Simulation summary

Task: estimate the HSE06 hybrid DFT result for Sr2TaNbO7 in Amm2 (remark: doubtful: it includes the strain energy of another functional's geometry).
Answer: ΔH_mix relative to Sr2Ta2O7 (Cmcm) and Sr2Nb2O7 (Cmcm) 0.206 meV atom⁻¹